DFT results

According to r²SCAN+rVV10, Lu<sub>2</sub>Si<sub>2</sub>O<sub>7</sub> (110) [C2/m] on top of Mg<sub>2</sub>V<sub>2</sub>O<sub>7</sub> (001) [P-1] has a work of separation of 2.10 J/m2, a minimum atom–atom distance between film and substrate of 2.15 Å and a dipole potential step across the interface of -0.17 eV.
At the HSE06 with spin–orbit coupling level, the Hg<sub>0.1875</sub>Zn<sub>0.8125</sub>S<sub>0.375</sub>Te<sub>0.625</sub>/InP interface, (110) orientation, at the in-plane lattice constant of InP (remark: this method failed a lab check: barrier for electrons) shows a conduction-band offset (InP minus Hg<sub>0.1875</sub>Zn<sub>0.8125</sub>S<sub>0.375</sub>Te<sub>0.625</sub>) of -0.226 eV.
As measured, the interface of TiO2 with Sb2Se3 has a conduction band offset of 0.74 eV (Sb2Se3's edge is the higher, film, from valence band offset and separately derived band gaps, HAXPES Kraut method). According to DFT-HSE06, a Sb<sub>2</sub>Se<sub>3</sub> (100) [Pnma]/TiO<sub>2</sub> (112) [I4<sub>1</sub>/amd] heterostructure (remark: this method missed its lab check) has a valence-band offset (Sb<sub>2</sub>Se<sub>3</sub> minus TiO<sub>2</sub>) of 2.98 eV and a conduction-band offset (Sb<sub>2</sub>Se<sub>3</sub> minus TiO<sub>2</sub>) of 0.73 eV.
At the r²SCAN+rVV10 with HSE06 band edges level, Pnma YCuS2(101) on P4/nmm SnO(001) shows a valence-band offset (YCuS<sub>2</sub> minus SnO) of -1.26 eV and a conduction-band offset (YCuS<sub>2</sub> minus SnO) of 1.14 eV.
According to r²SCAN+rVV10 with HSE06 band edges, F-43m AlAs(110) on I-42d CuInSe2(110), fit 2 (remark: this method missed its lab check) has a valence-band offset (AlAs minus CuInSe<sub>2</sub>) of -0.36 eV and a conduction-band offset (AlAs minus CuInSe<sub>2</sub>) of 0.88 eV.
According to r²SCAN+rVV10, the NiAl (110)/polar orthorhombic hafnia-structured ZrO<sub>2</sub> (110) interface has an interfacial separation of 1.96 Å.
At the DFT-HSE06 level, substitutional C on the As site at the As-terminated Al(001)/GaAs(001) interface (1.56 × 10¹⁴ atoms per square centimeter) (remark: an idealized interface; the same calculation in r2SCAN failed its lab check on Si and Ge) shows a Schottky barrier height for electrons, φ<sub>Bn</sub> of 0.90 eV and a p-type SBH of 0.45 eV.
At the r²SCAN+rVV10 level, TiSe (10-10) [P6<sub>3</sub>/mmc] on top of YN (100) [Fm-3m] (remark: this method failed a lab check: work of separation) shows a work of separation of 0.62 J/m2.
According to r²SCAN+rVV10 with HSE06 band edges, P42/n Hf3Ge(110) on R-3c NdAlO3(10-14) (remark: this method failed a lab check: a barrier's change between two metals on one substrate; 4f levels left out) has a Schottky barrier to the conduction band of 1.26 eV and a Schottky barrier to the valence band of 4.41 eV.
At the DFT-HSE06 level, In_(Ge,Si) at the Ti<sub>5</sub>Si<sub>3</sub>(0001)/Si<sub>0.5</sub>Ge<sub>0.5</sub>(111) interface (1.88 × 10¹⁴ atoms per square centimeter) (remark: another sort of site lies lower; the contact is strongly strained; an idealized interface; the same calculation in r2SCAN failed its lab check) shows an E<sub>seg</sub> (relative to bulk Si<sub>0.5</sub>Ge<sub>0.5</sub>) of -1.55 eV, an E<sub>seg</sub> (relative to bulk Ti<sub>5</sub>Si<sub>3</sub>) of -1.82 eV and a site-energy difference ΔE (Ti<sub>5</sub>Si<sub>3</sub> interior − Si<sub>0.5</sub>Ge<sub>0.5</sub> interior) of 0.27 eV.
According to r²SCAN+rVV10 with HSE06 band edges, an AlInAs<sub>2</sub> (100) [P-4m2] [zincblende (110)]/MgF<sub>2</sub> (110) [P4<sub>2</sub>/mnm] heterostructure has a valence-band offset (AlInAs<sub>2</sub> minus MgF<sub>2</sub>) of 6.23 eV and a conduction-band offset (AlInAs<sub>2</sub> minus MgF<sub>2</sub>) of -2.01 eV.
According to r²SCAN+rVV10, TaIr<sub>3</sub> (100) [Pm-3m] on top of SrO (100) [Fm-3m] has a minimum atom–atom distance between film and substrate of 2.04 Å and a dipole potential step across the interface of 4.90 eV.
According to r²SCAN+rVV10, the Cu (111)/Bi<sub>2</sub>O<sub>3</sub> (−101) interface has an interfacial separation of 1.76 Å.
At the r²SCAN with HSE06 band edges level, NiSi<sub>2</sub> in contact with CdSe (000-1) (remark: this method failed a lab check: a barrier's change between two contacts on one III–V crystal; this method failed a lab check: a barrier's change between two nitrides or other such compounds on Si or Ge) shows a Schottky barrier to the conduction band of 0.60 eV and a Schottky barrier to the valence band of 0.81 eV.
According to r²SCAN with HSE06 band edges, V<sub>3</sub>Pt in contact with N-terminated diamond (100) (remark: this method failed its lab check) has a Schottky barrier to the conduction band of 2.96 eV and a Schottky barrier to the valence band of 2.34 eV.
At the r²SCAN+rVV10 with HSE06 band edges level, CaCl<sub>2</sub> (110) [Pnnm] with a FeAl<sub>3</sub>Si<sub>2</sub> (110) [Pbcn] overlayer (remark: this method failed a lab check: a barrier's change between two metals on one substrate) shows a Schottky barrier to the conduction band of 2.22 eV and a Schottky barrier to the valence band of 4.83 eV.
At the r²SCAN+rVV10 with HSE06 band edges level, the Sn (100)/Ti-ended CaTiO<sub>3</sub> (010) interface shows a Schottky barrier to the conduction band of 0.35 eV.
According to DFT-HSE06, a MgGeP<sub>2</sub> (001) [I-42d]/MgGeAs<sub>2</sub> (001) [I-42d] heterostructure, coincidence cell 4 (remark: not checked against measurements) has a valence-band offset (MgGeP<sub>2</sub> minus MgGeAs<sub>2</sub>) of -0.54 eV and a conduction-band offset (MgGeP<sub>2</sub> minus MgGeAs<sub>2</sub>) of 0.02 eV.
At the HSE06 with spin–orbit coupling level, the In<sub>0.1875</sub>Al<sub>0.75</sub>Ga<sub>0.0625</sub>N/Al<sub>0.3125</sub>Ga<sub>0.6875</sub>N interface, (0001) orientation, at the in-plane lattice constant of In<sub>0.0625</sub>Al<sub>0.9375</sub>N shows a conduction-band offset (Al<sub>0.3125</sub>Ga<sub>0.6875</sub>N minus In<sub>0.1875</sub>Al<sub>0.75</sub>Ga<sub>0.0625</sub>N) of 0.106 eV, a calculated band gap E<sub>g</sub> of In<sub>0.1875</sub>Al<sub>0.75</sub>Ga<sub>0.0625</sub>N of 4.031 eV and a calculated band gap E<sub>g</sub> of Al<sub>0.3125</sub>Ga<sub>0.6875</sub>N of 3.929 eV.
According to r²SCAN+rVV10, PtSe<sub>2</sub> (0001) [P-3m1] on top of Xe (111) [Fm-3m] (remark: this method failed a lab check: work of separation) has a work of separation of 0.16 J/m2.
At the a dielectric-dependent hybrid with spin–orbit coupling level, the PbZrO<sub>3</sub>/PbSnO<sub>3</sub> interface, (001) orientation, at the in-plane lattice constant of PbSnO<sub>3</sub> shows a valence-band offset (PbZrO<sub>3</sub> minus PbSnO<sub>3</sub>) of 0.291 eV, a calculated band gap E<sub>g</sub> of PbZrO<sub>3</sub> of 3.475 eV and a calculated band gap E<sub>g</sub> of PbSnO<sub>3</sub> of 3.003 eV.
At the DFT-r2SCAN level, RuGa in contact with c-BN (001) shows an interfacial energy of 4.46 J/m2.
At the r²SCAN with HSE06 band edges level, a Pt<sub>3</sub>Zr gate on a-ZrO<sub>2</sub> (remark: a learned potential made the glass; doubtful) shows a Schottky barrier to the valence band of 3.358 eV.
According to r²SCAN+rVV10, SrCaSi (001) [Pnma] on top of FeP<sub>2</sub> (010) [Pnnm] has a work of separation of 1.64 J/m2, a minimum atom–atom distance between film and substrate of 2.32 Å and a dipole potential step across the interface of -3.06 eV.
According to r²SCAN+rVV10, Y<sub>4</sub>C<sub>5</sub> (010) [Pbam] on top of TiRu (111) [Pm-3m] has a work of separation of 3.86 J/m2, a minimum atom–atom distance between film and substrate of 1.93 Å and a work function of Y<sub>4</sub>C<sub>5</sub> minus that of TiRu of -1.31 eV.
At the r²SCAN+rVV10 with HSE06 band edges level, a PtS<sub>2</sub>/Mo<sub>0.25</sub>W<sub>0.75</sub>Se<sub>2</sub> heterobilayer shows a conduction-band offset (PtS<sub>2</sub> minus Mo<sub>0.25</sub>W<sub>0.75</sub>Se<sub>2</sub>) of -0.598 eV.
According to DFT-r2SCAN, TiSi in contact with Si (100), with interfacial Ge has an interfacial energy of 1.54 J/m2.
According to r²SCAN+rVV10, the Fe (110)/VB (101) interface has a work of separation of 4.62 J/m2, a W<sub>ad</sub> (capped at 2γ_metal) of 4.62 J/m2, an equilibrium contact angle of 51 degrees and an interfacial separation of 1.54 Å.
At the DFT-HSE06 level, a ZnSe (110) [F-43m]/ZnGeAs<sub>2</sub> (110) [I-42d] heterostructure (remark: not checked against measurements) shows a valence-band offset (ZnSe minus ZnGeAs<sub>2</sub>) of -1.03 eV and a conduction-band offset (ZnSe minus ZnGeAs<sub>2</sub>) of 0.27 eV.
According to r²SCAN with HSE06 band edges, Ni2Si on Si(110), with segregated Se (remark: this method failed its lab check) has a Schottky barrier to the conduction band of 0.42 eV and a Schottky barrier to the valence band of 0.69 eV.
According to r²SCAN+rVV10, NbFeSb (100) [F-43m] on top of RuP<sub>2</sub> (101) [Pnnm] has a work of separation of 3.45 J/m2, a minimum atom–atom distance between film and substrate of 2.16 Å and a dipole potential step across the interface of -1.47 eV.
According to r²SCAN with HSE06 band edges, RhSi in contact with Si (100), with interfacial Te (remark: this method failed its lab check) has a Schottky barrier to the conduction band of 0.55 eV and a Schottky barrier to the valence band of 0.57 eV.